First-principles data

Crystal & Symmetry & System & Theory & Remark & Result \\
\hline
bare NiAl (110) substrate & - & O atom (in C5CrO5; bonded to Cr, and to 2 Al and Ni of the surface) of reacted Cr(CO)6 (split into C5CrO5 (on Al and Ni) and CO (on Ni)), surface coverage 1.08 nm⁻² & r²SCAN ΔSCF on r²SCAN+rVV10 geometries & not checked against measurements; other products may be lower & ΔBE(O 1s) vs. O bonded to C in Cr(CO)6(g) (adsorbate-free surface work function Φ added) -5.04 eV; O 1s XPS shift due to initial-state effects, relative to C-bound O in Cr(CO)6 vapor, after adding the work function of the surface without adsorbate -2.12 eV; final-state component ΔE_final of the O 1s shift from O bonded to C in Cr(CO)6 gas, after addition of the work function of the surface without adsorbate -2.92 eV \\
beta-Ga2O3 & C2/m & N on O's site next to interstitial Ga, charge +2, on the Ga site with 4 O at 1.84 to 1.87 Å and the O site with 3 Ga at 1.84 to 1.94 Å, atom: O with 4 Ga at 1.89 to 2.07 Å, 2.0 Å from the defect & HSE06 ΔSCF on r²SCAN geometries & such values missed their lab check & O 1s core-level shift relative to the same site in the perfect crystal 1.27 eV; O 1s BE shift referenced to the mean over O sites in the pristine host 1.04 eV \\
amorphous InGaZnO4 of low density (4.75 g/cm³) & - & O atom (of a hydroxyl; neighbours Zn at 1.99 Å (which has 4 O), In at 2.12 Å (4 O), In at 2.54 Å (5 O); H at 0.968 Å; 0.97 Å from the defect) at an O vacancy holding two H (charge +2; as one H on metal and a hydroxyl; the missing O was bonded to 1 In and 3 Zn; nearest metals Zn at 1.9 Å, In at 1.9 Å, Zn at 2.0 Å, Zn at 3.1 Å and Zn at 3.2 Å) & LAK ΔSCF on r²SCAN geometries & a learned potential made the glass; without the cell's charged background, about 0.2 eV higher per unit of positive charge & ΔBE(O 1s) relative to the O mean in the defect-free film 2.34 eV \\
hydroxylated MgO(111) surface with 13.1 bridging OH groups per nm² & - & O atom (bonded to O and 3 Mg of the surface) of reacted atomic O (turned into HO2 (with OH from the slab, on Mg)), surface coverage 1.09 nm⁻² & PBEsol ΔSCF on r²SCAN+rVV10 geometries & not checked against measurements; other products may be lower; less sure, as electrons probably drifted into a level that the hole pulls down & O 1s CLS relative to O coordinated to 2 H in an isolated H2O molecule -4.93 eV \\
HfO2/SiO2 on Si(001) (model 2) & - & O atom (bonded to 2 Si at 1.60 to 1.61 Å with an angle of 140°; 1.9 Å into the amorphous SiO2 from the SiO2/HfO2 interface nearest the channel's upper face) in a stack & HSE06 ΔSCF & atoms' shifts narrowly missed their lab check; one small model of the interface & O 1s core-electron binding-energy shift ΔEb against the interior average of the amorphous SiO2 on the top face of the channel 0.18 eV \\
alpha-Al2O3 & - & Rh_i, charge -1, atom: O with 4 Al at 1.85 to 2.33 Å, 1 Rh at 2.00 Å and 2 O at 2.17 to 2.34 Å, part of the defect & r²SCAN ΔSCF & such values missed their lab check & O 1s core-electron binding energy shift (ΔCEBE) relative to the pristine lattice -1.64 eV; initial-state O 1s binding-energy shift with respect to the pristine crystal -1.12 eV; screening contribution to the O 1s binding-energy shift with respect to the pristine crystal -0.52 eV \\
all-amorphous HfO2-on-InGa3Zn2O8 stack & - & O atom (bonded to 2 Ga at 1.87 to 1.96 Å and 1 In at 2.24 Å; 2.7 Å from the defect's centre; 2.5 Å into the amorphous InGa3Zn2O8 from the interface) at an O vacancy (charge 0; 2.5 Å into the amorphous InGa3Zn2O8 from the interface) in a stack & HSE06 ΔSCF & atoms' shifts narrowly missed their lab check; one small model of the interface & O 1s core-level shift relative to the same atom in the defect-free structure 0.09 eV \\
TiN(111)/o-Hf0.5Zr0.5O2/TiN(111) capacitor & - & O atom (bonded to 3 Ti at 1.99 to 2.13 Å and 1 Zr at 2.03 Å; 1.1 Å outside the electrode's outer plane that the polarization points towards) in a stack & r²SCAN ΔSCF & atoms' shifts narrowly missed their lab check; one small model of the interface; the stack's own moments are left out; the shift's zero is unsure by a few tenths of an eV & O 1s CLS (ref. mean BE in o-Hf0.5Zr0.5O2, 3–5.5 Å away from the metal) -0.49 eV \\
amorphous In-Ga-Zn-O (In:Ga:Zn = 5:1:3) & - & O atom (neighbours Ga at 1.89 Å (which has 4 O), Zn at 2.02 Å (4 O), In at 2.24 Å (6 O), In at 2.35 Å (5 O); 3.54 Å from the defect) at an O vacancy holding one H (charge +1; as H on metal; the missing O was bonded to 3 In and 1 Zn; nearest metals Zn at 1.6 Å, In at 2.1 Å, In at 2.6 Å, Zn at 3.0 Å and In at 3.0 Å) & HSE06 ΔSCF on r²SCAN geometries & not checked against measurements; a learned potential made the glass; without the cell's charged background, about 0.2 eV higher per unit of positive charge & ΔBE(O 1s) relative to the O mean in the defect-free film 0.08 eV \\
amorphous In-Ga-Zn oxide (In:Ga:Zn = 2:2:1) & - & O atom (of a hydroxyl; neighbours In at 2.22 Å (which has 5 O), In at 2.28 Å (6 O), In at 2.42 Å (5 O); H at 0.973 Å; 0.97 Å from the defect) at interstitial H (charge +1; as a hydroxyl; nearest metals In at 2.6 Å, In at 2.8 Å, In at 2.9 Å, In at 3.0 Å and Ga at 3.1 Å) & r²SCAN ΔSCF & a learned potential made the glass; without the cell's charged background, about 0.2 eV higher per unit of positive charge & ΔBE(O 1s) relative to the O mean in the defect-free film 1.50 eV \\
β-Si3N4 (0001) with surface densities of 6.0 nm⁻² for NH2 and 6.0 nm⁻² for NH & - & O atom (in C8H8O2Ru; bonded to C; one of 2 alike) of the adsorbed product of the step Ru(chd)(CO)3 → Ru(chd)(CO)2* + CO (chd = 1,3-cyclohexadiene), surface coverage 0.67 nm⁻² & HSE06 ΔSCF on r²SCAN+rVV10 geometries & not checked against measurements; the product may have lower forms & core-level O 1s binding-energy shift (relative to O bonded to C in gaseous Ru(chd)(CO)3) -2.44 eV \\
4H-CSi & - & nearest-neighbor O_i–O_i pair, 4H polytype, charge -2, atom: O with 4 Si at 1.77 to 1.88 Å and 1 O at 2.30 Å, part of the defect & r²SCAN ΔSCF & such values missed their lab check & O 1s core-level shift with respect to O_C in the +2 charge state -4.51 eV; initial-state O 1s binding-energy shift with respect to the O_C defect with charge +2 -5.30 eV; final-state relaxation contribution to the O 1s BE shift (reference: O on the C sublattice at charge +2) 0.79 eV \\
hydroxylated monoclinic ZrO2(-111), with 4.5 bridging OH per nm² & - & O atom (in C2F3O2; bonded to C; accepting 2 H bonds from O) of reacted CF3COOH (split into C2F3O2 (on Zr) and H (on O)), coverage 0.75 per nm² & HSE06 ΔSCF on r²SCAN+rVV10 geometries & not checked against measurements; other products may be lower & O 1s binding energy shift relative to O bonded to C in gas-phase CF3COOH -2.40 eV \\
amorphous In-Ga-Zn-O (In:Ga:Zn = 1:1:2) & - & O atom (of a hydroxyl; neighbours In at 2.17 Å (which has 5 O), Zn at 2.26 Å (6 O), In at 2.27 Å (5 O); H at 0.971 Å; 0.97 Å from the defect) at interstitial H (charge +1; as a hydroxyl; nearest metals In at 2.5 Å, In at 2.6 Å, Zn at 2.7 Å, In at 2.8 Å and Zn at 2.8 Å) & LAK ΔSCF on r²SCAN geometries & a learned potential made the glass; without the cell's charged background, about 0.2 eV higher per unit of positive charge & ΔBE(O 1s) relative to the O mean in the defect-free film 1.50 eV \\
(101) surface of α-cristobalite SiO2 with a single-silanol density of 4.9 nm⁻² & - & O atom (in C2H6GaO; bonded to H and Ga; accepting an H bond from O) of the adsorbed product of the step O-GaEt2* + H2O → O-GaEt(OH)* + C2H6 (earlier: GaEt3 binds at O-H and loses Et as C2H6), surface coverage 0.61 nm⁻² & PBEsol ΔSCF on r²SCAN+rVV10 geometries & not checked against measurements; the product may have lower forms & O 1s CLS relative to O coordinated to 2 H in an isolated H2O molecule -2.22 eV \\
bare InP (110) substrate & - & O atom (bonded to P and In of the surface; one of 2 alike) of reacted O3 (split into 3 × O (on In and P)), surface coverage 0.68 nm⁻² & PBEsol ΔSCF on r²SCAN+rVV10 geometries & not checked against measurements; other products may be lower & O 1s XPS chemical shift referenced to the O-bonded O atom of gas-phase O3 -6.17 eV \\
bixbyite In2O3 & Ia-3 & As_In, charge +2, on the In site with 6 O at 2.18 Å, atom: O with 1 As at 1.88 Å and 3 In at 2.25 to 2.35 Å, 1.9 Å from the defect & HSE06 ΔSCF on r²SCAN geometries & such values missed their lab check & O 1s core-electron binding energy shift (ΔCEBE) relative to the pristine lattice 1.28 eV \\
Ru(0001)-p(2×2)-O (θ = 1/4, hcp sites) & - & O atom (bonded to C and Si, and to Ru of the surface; one of 2 alike) of intact adsorbed Si(OEt)4, surface coverage 0.99 nm⁻² & PBEsol ΔSCF on r²SCAN+rVV10 geometries & not checked against measurements & core-level O 1s binding-energy shift (relative to O bonded to C and Si in gaseous Si(OEt)4, after adding the adsorbate-free surface's work function) 0.09 eV \\
TiN(001)/monoclinic HfO2(010)/TiN(001) capacitor & - & O atom (bonded to 3 Hf at 2.07 to 2.16 Å; 2.0 Å from the defect's centre; 3.6 Å into the monoclinic HfO2(010) from the electrode's outer plane) at an O vacancy (2.0 Å into the monoclinic HfO2(010) from the electrode's outer plane) in a stack & LAK ΔSCF on r²SCAN geometries & atoms' shifts narrowly missed their lab check; one small model of the interface; the stack has a lower, rebuilt form & O 1s core-level shift relative to the same atom in the defect-free structure 0.67 eV \\
amorphous In-Zn oxide (In:Zn = 1:5) & - & O atom (neighbours Zn at 1.94 Å (which has 4 O), Zn at 2.00 Å (4 O), Zn at 2.09 Å (5 O), In at 2.17 Å (5 O)), defect-free, quenched sample 2 & HSE06 ΔSCF on r²SCAN geometries & not checked against measurements; a learned potential made the glass & ΔBE(O 1s) relative to the O mean in the defect-free film 0.17 eV \\
tetragonal GeO2 & - & As_Ge, charge -1, atom: O with 2 Ge at 1.84 to 1.85 Å and 1 As at 2.03 Å, 2.0 Å from the defect & PBEsol ΔSCF on r²SCAN geometries & such values missed their lab check & O 1s core-electron binding energy shift (ΔCEBE) relative to the pristine lattice -0.99 eV \\
amorphous In-Ga-Zn-O (In:Ga:Zn = 5:1:6) & - & O atom (neighbours Ga at 1.88 Å (which has 4 O), Zn at 2.02 Å (4 O), In at 2.15 Å (6 O), Zn at 2.19 Å (5 O)), quenched sample no. 2, free of defects & r²SCAN ΔSCF & not checked against measurements; a learned potential made the glass & ΔBE(O 1s) relative to the O mean in the defect-free film 0.21 eV \\
m-ZrO2(001) on a-SiO2 & - & O atom (bonded to 2 Zr at 1.93 to 1.95 Å with an angle of 155°; 0.7 Å into the monoclinic ZrO2 from the interface) in a stack & HSE06 ΔSCF & atoms' shifts narrowly missed their lab check; one small model of the interface & O 1s core-level shift (CLS) referenced to the mean binding energy within the m-ZrO2 layer -0.54 eV \\
adsorbate-free Cu (111) facet & - & O atom (bonded to N, and to Cu of the surface; one of 2 alike) of intact adsorbed NO2, surface coverage 1.14 nm⁻² & PBEsol ΔSCF on r²SCAN+rVV10 geometries & not checked against measurements & work-function-corrected O 1s binding energy shift vs. O with 2 bonded H neighbours in H2O vapour (Φ of the adsorbate-free surface added) -3.28 eV \\
Ir(111), with a quarter layer of O in fcc hollows (2×2) & - & O atom (in O2; bonded to O, and to 2 Ir of the surface) of reacted O3 (split into O2 (on Ir) and O (on Ir)), coverage 0.98 per nm² & PBEsol ΔSCF on r²SCAN+rVV10 geometries & not checked against measurements; other products may be lower & O 1s core-level shift vs. O-bonded O in gaseous O3 (adsorbate-free surface work function added to the binding energy) -4.49 eV \\
monoclinic HfO2 & P21/c & Li on Hf's site, charge -1, atom: O with 1 O at 1.49 Å, 1 Li at 2.09 Å and 1 Hf at 2.15 Å, 2.1 Å from the defect & HSE06 ΔSCF on r²SCAN geometries & such values missed their lab check & O 1s core-level shift relative to the same site in the perfect crystal 1.67 eV; O 1s BE shift referenced to the mean over O sites in the pristine host 1.42 eV \\
amorphous In-Ga-O with In:Ga = 1:2 & - & O atom (neighbours Ga at 1.85 Å (which has 5 O), Ga at 1.93 Å (4 O), In at 2.09 Å (6 O); 3.81 Å from the defect) at interstitial H (charge -1; as H on metal; nearest metals In at 1.8 Å, Ga at 1.9 Å, Ga at 3.2 Å, In at 3.3 Å and Ga at 3.7 Å) & r²SCAN ΔSCF & not checked against measurements; a learned potential made the glass; usually not the lowest form at this charge; without the cell's charged background, about 0.2 eV higher per unit of positive charge & ΔBE(O 1s) relative to the O mean in the defect-free film -0.55 eV \\
amorphous In-Ga-O with In:Ga = 3:1 & - & O atom (neighbours In at 2.14 Å (which has 5 O), In at 2.18 Å (6 O), In at 2.29 Å (4 O), In at 2.34 Å (6 O); 2.76 Å from the defect) at an O vacancy (charge 0; the missing O was bonded to 3 In; nearest metals In at 1.7 Å, In at 2.0 Å, In at 2.1 Å, In at 3.7 Å and In at 3.7 Å) & r²SCAN ΔSCF & not checked against measurements; a learned potential made the glass; the structure isn't a minimum in HSE06; it may ionize in a larger cell & ΔBE(O 1s) relative to the O mean in the defect-free film -0.06 eV \\
amorphous In-Ga-Zn-O (In:Ga:Zn = 2:1:1) & - & O atom (neighbours Zn at 1.92 Å (which has 4 O), In at 2.03 Å (6 O), In at 2.13 Å (6 O); 3.4 Å from the defect) at an O vacancy (charge 0; the missing O was bonded to 2 In and 2 Zn; nearest metals In at 1.3 Å, In at 1.8 Å, Zn at 2.3 Å, Zn at 2.7 Å and Ga at 3.5 Å) & LAK ΔSCF on r²SCAN geometries & not checked against measurements; a learned potential made the glass; includes a lasting rearrangement of the glass & ΔBE(O 1s) relative to the O mean in the defect-free film -0.72 eV \\
anatase O2Ti & - & nearest-neighbor V_O–H_i pair, charge +1, atom: O with 3 Ti at 1.85 to 2.01 Å, 3.8 Å from the defect & HSE06 ΔSCF on r²SCAN geometries & such values missed their lab check; the H fills the vacancy & O 1s core-electron binding energy shift (ΔCEBE) relative to the pristine lattice 0.33 eV \\
amorphous In-Ga-Zn-O (In:Ga:Zn = 1:2:1) & - & O atom (neighbours Ga at 1.83 Å (which has 4 O), Ga at 2.02 Å (5 O), In at 2.29 Å (5 O), In at 2.49 Å (5 O); 2.78 Å from the defect) at an O vacancy holding two H (charge 0; as two H on metals; the missing O was bonded to 3 In; nearest metals In at 2.1 Å, In at 2.1 Å, In at 2.1 Å, Ga at 3.2 Å and Zn at 3.7 Å) & LAK ΔSCF on r²SCAN geometries & not checked against measurements; a learned potential made the glass & ΔBE(O 1s) relative to the O mean in the defect-free film 0.00 eV \\
amorphous Al2O3 on amorphous SiO2 & - & O atom (bonded to 3 Al at 1.80 to 1.87 Å; 2.7 Å from the defect's centre; 4.6 Å into the amorphous Al2O3 from the interface) at an O vacancy (charge +2; 4.4 Å into the amorphous Al2O3 from the interface) in a stack & r²SCAN ΔSCF on HSE06 geometries & atoms' shifts narrowly missed their lab check; one small model of the interface; includes a wider rearrangement of the stack & O 1s core-level shift relative to the same atom in the defect-free structure 2.92 eV \\